| crystal | system | functional | remark | quadrupole coupling C_Q of ¹⁷O [MHz] |
|---|---|---|---|---|
| amorphous InGaZnO_x (In/Ga/Zn molar ratio 2/2/1) | O atom (bonded to 1 In and 2 Ga at 1.87 to 2.14 Å), no defects, quench #7 | LAK on r²SCAN geometries | such values missed their lab check; a learned potential made the glass | 4.79 |